crystal & symmetry & method & result \\
\hline
Ca$_2$Cu$_3$Zn$_2$ & Cmcm & r2SCAN+rVV10 & mean surface energy of the equilibrium morphology 1.09 J/m^2; percentage area of the main crystallographic form in the equilibrium habit 36 %; flatness of the equilibrium crystal habit 1.013; elongation of the Wulff shape 1.03; sphericity (Wulff construction) 0.96; E$_{form}$ (5 nm NP) 0.014 eV per atom \\
Fe8Ni & R-3 & r²SCAN & mean surface energy of the equilibrium morphology 2.55 J/m^2; flatness of the equilibrium crystal habit 1; elongation of the Wulff shape 1.01; sphericity (Wulff construction) 0.97; E$_{form}$ (5 nm NP) 0.191 eV per atom \\
Ba$_3$CaGe$_2$ & P2$_1$/m & r2SCAN+rVV10 & mean surface energy of the equilibrium morphology 0.64 J/m^2; percentage area of the main crystallographic form in the equilibrium habit 23 %; flatness of the equilibrium crystal habit 1.207; elongation of the Wulff shape 1.01; sphericity (Wulff construction) 0.94; E$_{form}$ (5 nm NP) -0.517 eV per atom \\
Sc$_4$BiS$_2$ & Pnma & r²SCAN & mean surface energy of the equilibrium morphology 0.859 J/m^2; percentage area of the main crystallographic form in the equilibrium habit 37 %; flatness of the equilibrium crystal habit 1.16; elongation of the Wulff shape 1.05; sphericity (Wulff construction) 0.92; E$_{form}$ (5 nm NP) -1.303 eV per atom \\
InSnO$_2$ & R$\bar{3}$m & GGA-PBEsol & mean surface energy of the equilibrium morphology 0.579 J/m^2; percentage area of the main crystallographic form in the equilibrium habit 71 %; flatness of the equilibrium crystal habit 1; elongation of the Wulff shape 1.01; sphericity (Wulff construction) 0.89; E$_{form}$ (5 nm NP) -1.220 eV per atom \\
InAsTe$_3$ & Pnma & r2SCAN+rVV10 & mean surface energy of the equilibrium morphology 0.21 J/m^2; percentage area of the main crystallographic form in the equilibrium habit 51 %; flatness of the equilibrium crystal habit 2.19; elongation of the Wulff shape 1.271 \\
Sc$_3$GaO$_6$ & Ia$\bar{3}$ & GGA-PBEsol & mean surface energy of the equilibrium morphology 0.95 J/m^2; percentage area of the main crystallographic form in the equilibrium habit 100 %; flatness of the equilibrium crystal habit 1; elongation of the Wulff shape 1; sphericity (Wulff construction) 0.85; E$_{form}$ (5 nm NP) -3.081 eV per atom \\
Sr2Eu2In2N & I41/amd & r2SCAN+rVV10 & mean surface energy of the equilibrium morphology 0.741 J/m^2; percentage area of the main crystallographic form in the equilibrium habit 36 %; flatness of the equilibrium crystal habit 1.05; elongation of the Wulff shape 1; sphericity (Wulff construction) 0.94 \\